Simulation summary

Formula	Symmetry	Case	Method	Remark	Result
amorphous In-Ga-Zn-O (In:Ga:Zn = 1:2:1)	-	metal atom (of those within 4 Å) whose 1s level changes most at an O vacancy (charge +2)	LAK on r²SCAN geometries	such values missed their lab check; a learned potential made the glass; some sites include a lasting rearrangement of the glass	magnitude of the strongest ⁷¹Ga NMR quadrupolar coupling C_Q among 7 such Ga sites 51.6 MHz; standard deviation (1σ) of the magnitude of the ⁷¹Ga quadrupolar coupling constant C_Q over 7 sites where that atom is Ga 15.4 MHz
unmodified HfO$_{2}$(-111) in the monoclinic phase	-	ordered monolayer of the sulfonic acid C6H6O3S (R-SO3H → RSO3* + H*, R = phenyl, H* on a surface anion), molecular coverage 2.29 nm⁻², 1 per periodic cell	rev-vdW-DF2	-	average number of bonds anchoring the adsorbate to the surface 2 per molecule; mean bonding distance between oxygen in the molecule and hafnium in the surface 2.21 angstrom
clean AlAs(110)	-	reaction Ga (adatom) + Al (top layer) → Ga (top layer) + Al (adatom) (incorporation of an adatom), 1.36 nm² cell	r²SCAN+rVV10	not checked against measurements; includes a rearrangement of the surface	ΔE$_{inc}$ (negative if favourable) 0.67 eV
interstitial H near the interface of nitrided SiO2 on 4H-SiC(11-20)	-	6.8 Å into the 4H-SiC from interface 2, bonded to 1 C at charge +1, bonded to 4 Si at charge -1	HSE06	one site in one model	net magnetic moment (spin only) in charge state 0 1 μB; intrinsic atomic orbital (IAO) partial charge of H in charge state 0 0.02 e; largest atomic Hirshfeld spin population, on H, charge state 0 0.27 μB
breaking of the Si–N bond of Si(OH)$_{2}$-NH by a water molecule with the aid of H$_{3}$PO$_{4}$ in aqueous medium (silicon nitride modeled as the ring cluster Si(OH)$_{2}$NH(SiH$_{2}$NH)$_{2}$)	-	with 3 extra explicit water molecules and 1 M etchant, via an associative route	ωB97M-V/SMD//B3LYP-D4	this method missed its lab check	ΔE$_{el}$(separated reactants → reactant complex) -62.3 kJ/mol; ΔE‡_el (separated reactants → TS1, Si-O bond formation) -28.5 kJ/mol; electronic energy of adduct IM1 with respect to the separated reactants -54.9 kJ/mol; electronic energy of TS2 (H transfer) relative to the separated reactants -50.2 kJ/mol; ΔE$_{elec}$ of INT2 (adduct) vs. separated reactants -56.1 kJ/mol; TS3 electronic energy (H transfer, vs. free reactants) -38.7 kJ/mol
an O vacancy near the interface of amorphous HfO2 on amorphous In2O3	-	5.4 Å into the amorphous HfO2 from interface 1, total charge +2, reaction: H in the O vacancy + H on a nearby anion → the vacancy + H2	HSE06	one path at one site in one model; an end point may not be fully relaxed; may include a change elsewhere in the stack; more than one step, with one saddle converged; not checked against measurements	activation energy of the forward reaction 1.11 eV; E$_{TS}$ − E$_{FS}$ 0.34 eV
formation of [Bi(NH$_{2}$OH)(H$_{2}$O)$_{7}$]³⁺ from [Bi(H$_{2}$O)$_{8}$]³⁺ and NH$_{2}$OH in water with loss of H$_{2}$O	-	ligand, in any protonation state: hydroxylamine	ωB97M-V/SMD//B3LYP-D4 with 12 explicit outer waters	this method missed its lab check; the method's mean absolute error on like measurements is 1.8 log units	lg K for complex formation at 25 °C 5.4; standard Gibbs energy of reaction (Δ$_{r}$G°) at 25 °C -30.7 kJ/mol
HBr on fluorinated cubic bixbyite In$_{2}$O$_{3}$(111) with F_br at 3.4 nm⁻²	-	coverage 0.56 per nm², reacted: split into Br (on In) and H (on O), 1 Br-H bond opened	r²SCAN+rVV10	not checked against measurements; other products may be lower	reactive adsorption energy relative to the gas-phase molecule (negative = exothermic) -2.04 eV
C_O+H near the a-SiO$_{2}$/a-InGaZnO$_{4}$ interface (model 2)	-	depth in a-SiO$_{2}$ = 1.7 Å, relative to interface 1	HSE06	one site in one model; not checked against measurements	reaction energy of passivation with H$_{2}$ as the atomic reservoir, E$_{F}$ at midgap of amorphous InGaZnO$_{4}$ (negative if exothermic) -1.28 eV
free-standing wurtzite (P6_3mc) AlN(10-10) slab with 6 cation layers	-	pristine surface	r²SCAN+rVV10	not checked against measurements	average cation Bader charge in cation layer 1 from the surface (averaged over both surfaces) 2.38 e; average cation Bader charge in cation layer 2 from the surface (averaged over both surfaces) 2.41 e; average cation Bader charge in cation layer 3 from the surface (averaged over both surfaces) 2.42 e
wurtzite GaN	P63mc	Ge on N's site, charge +1, spin 1, about C3v symmetry, nucleus: Ga with 4 N at 1.94 to 1.97 Å, 3.69 Å from the atom with the most spin, mean of 6 alike	HSE06	-	nuclear quadrupole coupling constant (NQCC) of gallium-69 8.16 MHz; electric field gradient asymmetry parameter 0.17; ∫(ρ↑ − ρ↓) dV over the atom's Voronoi cell -0.001 electrons; net p-electron spin within the atom's projector augmented-wave sphere -0.001 electrons
porous organosilica glass (SiCOH) with Me/Si = 2/3 (simulation cell: Si$_{27}$C$_{18}$O$_{45}$H$_{54}$)	-	reaction Si-O + HF → Si-F + H-O of one molecule with one Si-O bond, minimum from a search over such bonds	rev-vdW-DF2 on r²SCAN+rVV10 geometries	barely checked against measurements; the glass is a bond-switching model; probably about 0.2 eV too low, to judge by coupled cluster on molecules	relative TS energy ΔE$_{TS}$ (w.r.t. the gas-phase reactant and guest-free glass) 0.63 eV
gaseous PtH2(PF3)3	-	-	ωB97X-D3(BJ)	-	total dipole moment 0.00 D
SiH$_{2}$I* dissociation to SiH$_{2}$* + I* on the CoSi(100) surface exposing both Co and Si	-	-	RPBE//rev-vdW-DF2	the saddle has no imaginary mode on a rigid slab	E$_{a}$ from the adsorbed reactant 0.15 eV
silicon substituted on the hafnium site at the 180° domain wall on (010) in ferroelectric Pca2_1 HfO$_{2}$	-	with the tetragonal pattern kept and the polar layers in register, at -1% biaxial strain across the polar axis, charge 0, defect at (0, 0, 0) of the non-polar parent's cell, one defect per 53 Å² of wall	r²SCAN on r²SCAN+rVV10 geometries	not checked against measurements; the wall slides freely from some places; the wall is held partway through a step, so it depends on the defects' spacing	E$_{b}$ to the domain wall (positive if attractive) 0.795 eV
melt-quenched amorphous InGaZnO$_{4}$ (quench rate 3 K/ps)	-	24 In atoms, quenched sample no. 3, free of defects	HSE06 on r²SCAN geometries	such values missed their lab check, which had only other elements; a learned potential made the glass	absolute indium-115 quadrupolar coupling C_Q averaged over all indium atoms 214 MHz; average absolute ¹¹⁵In NQCC (C_Q) across the 9 sites bonded to 5 O atoms 216 MHz; average absolute ¹¹⁵In NQCC (C_Q) across the 14 sites bonded to 6 O atoms 205 MHz
HexSH adsorbed on bare θ-TaN(0001), ending in Ta	-	undissociated, 1.12 molecules/nm²	r²SCAN+rVV10	this method missed its lab check; the surface is metastable, as it has a lower form; at best metastable, as a reacted form is lower in r2SCAN+rVV10	adsorption energy, defined as E(adsorbate/surface) − E(surface) − E(free adsorbate) -2.79 eV
CO$_{2}$ on O-precovered Mo(110) (10.7 O/nm²)	-	simulation cell of 1.12 nm² in the surface plane	optB88-vdW//rev-vdW-DF2	the same calculation in rev-vdW-DF2 missed its lab check on clean surfaces; the layer has a lower arrangement that the search missed	energy of adsorption (negative = exothermic) -0.32 eV; coverage-induced change in adsorption energy from the clean surface (positive if weaker) 1.22 eV
cassiterite (stannic oxide)	-	nearest-neighbor $\mathrm{H_{i}}$–$\mathrm{v_{Sn}}$ pair, lowest formation energy configuration for each q	r2SCAN	the supercell may bias an open shell's anisotropy; not checked against measurements	dΔE_f/dε for (001) in-plane biaxial strain (positive in tension), q = -2, ε$_{F}$ = 0 at the VBM -158 meV/%; strain derivative of the defect formation energy for uniaxial stress along [100] (tensile strain positive), charge state -2, E$_{F}$ at the VBM, minimum over defect orientations -43 meV/%; upper limit over orientations of the formation energy vs. tensile strain slope, uniaxial stress along [100], charge -2, Fermi energy at the valence band edge -20 meV/%
amorphous indium zinc oxide with an atomic In:Zn ratio of 1:2	-	O atom (bonded to 1 In and 3 Zn; 3.27 Å from the defect) at an O vacancy holding one H (charge +1; as H on metal; the missing O was bonded to 2 In and 2 Zn; nearest metals Zn at 1.9 Å, In at 2.1 Å, In at 2.3 Å, Zn at 2.9 Å and Zn at 3.5 Å)	HSE06 on r²SCAN geometries	such values missed their lab check; a learned potential made the glass	C_Q(¹⁷O) 1.77 MHz
(2×1)-reconstructed Si$_{0.5}$Ge$_{0.5}$(100) surface with each dimer atom terminated by one hydrogen atom	-	etch step (*Si)SiF3 + HF(g) → *SiH + SiF4(g) (HF breaking the last Si-Si back bond; once the site has reacted with 2 HF), at the Si initially coordinated to three F (1.58, 1.59, 1.59 Å) and one Si (2.33 Å), cleavage of its 2.33 Å bond, 1.22 nm² surface cell	rev-vdW-DF2//r²SCAN+rVV10	r2SCAN+rVV10 missed its lab check on barriers; one random arrangement of the alloy	reaction barrier measured from the adsorbed initial state 1.40 eV; saddle-point energy relative to the separated-reactant asymptote 1.16 eV
amorphous indium gallium oxide with an atomic In:Ga ratio of 3:1	-	In atom (bonded to 6 O at 2.11 to 2.27 Å), quenched sample no. 2, free of defects	HSE06 on r²SCAN geometries	such values missed their lab check, which had only other elements; a learned potential made the glass	¹¹⁵In quadrupolar coupling constant C_Q 225 MHz
rutile TiO$_{2}$ supercell (8 formula units) containing 2 oxygen vacancies and 2 Ba substituting for Ti	-	space group C2, lowest-energy configuration sampled, fully relaxed at zero pressure, a ≤ b in the parent rutile frame	PBEsol on r²SCAN+rVV10 geometries	not checked against measurements; the rutile cell is probably only metastable; the rutile cell is partly reconstructed; functionals give different space groups; the structure is a saddle, not a minimum	average oxygen Born charge along a -2.43 e; average O Born charge Z* parallel to b -2.39 e; mean Born effective charge Z*$_{cc}$ of O -2.65 e
Zn-doped wurtzite BeO with Zn on 8.33% of cation sites	-	zero pressure, one Be$_{44}$Zn$_{4}$O$_{48}$ SQS, single-domain state	PBEsol	not checked against measurements	piezoelectric modulus e$_{33}$ 0.47 C m⁻²; piezoelectric modulus e$_{31}$ -0.27 C m⁻²; piezoelectric modulus e$_{15}$ -0.11 C m⁻²; e$_{31}$,eff of a substrate-clamped thin film -0.37 C m⁻²
β-silicon nitride	-	nearest-neighbor $\mathrm{v_{N}}$–$\mathrm{B_{Si}}$ pair, charge -1, spin 1/2, on the N site with 3 Si at a mean 1.73 Å, about Cs symmetry, nucleus: N with 3 Si at 1.73 to 1.74 Å, 4.49 Å from the atom with the most spin, mean of 2 alike	r²SCAN on HSE06 geometries	this charge is never the stable one	¹⁴N quadrupole coupling constant e²qQ/h -2.28 MHz; ∫(ρ↑ − ρ↓) dV over the atom's Voronoi cell 0.005 electrons
gas-phase reaction BH2OCH(CH2N(CH3)2)(CH3) → BH2OCH(CH2NCH3)(CH3) + CH3	-	-	RPBE//PBE0-D3(BJ)	not checked against measurements	reaction enthalpy at 298 K 213.6 kJ/mol
gaseous SiMe(OH)2	-	name: dihydroxo(methyl)silicon	CCSD(T)//ωB97X-D3(BJ)	not checked against measurements	IE_v 7.68 eV; IE_ad 6.33 eV; EA_v 0.54 eV; AEA 1.11 eV; E(neutral) − E(anion) at the anion's equilibrium geometry 1.70 eV
the aqueous cleavage of the Si-N bond of Si(NH2)3-N(SiH3)2 (a cluster model of silicon nitride) by NH2OH (by its O)	-	3 further explicit waters, etchant at 1 mol/L, associative path	r²SCAN-D4/SMD//B3LYP-D4	this method missed its lab check; the change with temperature is unreliable; ωB97M-V's Si-N barriers are far below those from measured etch rates	per-bond log10 TST rate (rate in s⁻¹) for 1 M etchant at T = 80 °C 2.5
Cl–Kr pair (neutral atoms, isolated)	-	lowest electronic state found, relative to the separated-atom limit	scalar-relativistic MP2	not checked against measurements	interaction energy ΔE$_{int}$ at 0.4 Å 2239.5 eV; interaction energy ΔE$_{int}$ at 0.45 Å 1649.4 eV; interaction energy ΔE$_{int}$ at 0.5 Å 1204.7 eV; interaction energy ΔE$_{int}$ at 0.6 Å 678.7 eV; interaction energy ΔE$_{int}$ at 0.7 Å 419.8 eV; interaction energy ΔE$_{int}$ at 0.8 Å 276.4 eV
restructured a-Al$_{2}$O$_{3}$ with F after adsorption of 0.9 HF molecules per nm²	-	lateral cell area of 1.11 nm²	HSE06//r²SCAN+rVV10	a rebuilt layer, which a real surface needn't reach; one patch of a glass that a learned potential made	vacuum level offset between the modified and unmodified surfaces (modified minus unmodified), referenced to the bulk-like region of the slab 0.04 eV
gas-phase dissociation SiMe → Si + CH3	-	-	r²SCAN-D4//ωB97X-D3(BJ)	not checked against measurements	bond strength (BDE, 0 K) 2.82 eV
As_2O≡Ga• near Al$_{2}$O$_{3}$ on cation-terminated In$_{0.5}$Ga$_{0.5}$As(001)	-	interface 1 (cation-terminated upper (001) face of In$_{0.5}$Ga$_{0.5}$As under Al$_{2}$O$_{3}$), 0.4 Å into In$_{0.5}$Ga$_{0.5}$As	r2SCAN	one site in one model; shallow levels aren't counted	stable charge state across the In$_{0.5}$Ga$_{0.5}$As band gap 1 e